Calculated properties

Q: What does ωB97X-D3(BJ) give for the gas-phase protolysis SiH(N(CH3)2)3 + HCl → SiCl(N(CH3)2)3 + H2?
A: The r(Si–H) of the reacting bond in the first reactant is 1.49 Å, the Mayer bond order of the reacting Si-H bond in the first reactant is 0.97, the Hirshfeld charge q_Si in reactant 1 is 0.41 e, the H–Cl interatomic distance for the bond undergoing reaction in the second reactant is 1.28 Å and the H–Cl Mayer bond order in the second reactant (reacting bond) is 0.99.

Q: What does r2SCAN meta-GGA give for an O atom (bonded to 3 In and 1 Ga; 3.06 Å from the defect) at interstitial H (charge +1; as a hydroxyl; nearest metals Ga at 2.4 Å, In at 2.6 Å, In at 2.7 Å, In at 3.4 Å and In at 3.6 Å) in amorphous In-Ga-O with In:Ga = 3:1 (remark: not checked against measurements; a learned potential made the glass; without the cell's charged background, about 0.2 eV higher per unit of positive charge; with the core hole its sign may differ)?
A: The O 1s XPS binding energy shift (initial-state approximation) referenced to the mean of all O sites in the defect-free film is 0.91 eV and the initial-state O 1s core-level binding energy shift relative to the same atom in the defect-free structure is 0.17 eV.

Q: What does HSE06 hybrid DFT give for a tellurium monovacancy next to a tellurium monovacancy (V(Te)–V(Te)) in ZnTe (global-minimum configuration found for each charge state) (remark: not checked against measurements)?
A: The lowest principal elastic dipole moment at charge 0 (positive sign: defect expands the lattice) is -10.1 eV, the median of the three elastic dipole tensor eigenvalues for the defect with charge 0 (positive when the crystal tends to expand) is -6.4 eV and the largest principal value of the elastic dipole tensor in charge state 0 (positive for lattice expansion) is -2.6 eV.

Q: What does a mean-field microkinetic model on rev-vdW-DF2 (worse than guessing on published processes) give for thermal ALD of Ru on Ru(0001) from Ru(trimethylenemethane)(CO)₃, followed by H₂O (doses: 10 Pa for 2 s then 100 Pa for 10 s, with 5 s purges, tmm: trimethylenemethane) (remark: this model missed its lab check; the model has no sink for the precursor's carbon, so any that stays limits growth; self-limited growth)?
A: The net Ru loading per cycle at T = 300 °C is 4.5 atoms/nm² and the net Ru loading per cycle at T = 400 °C is 6.2 atoms/nm².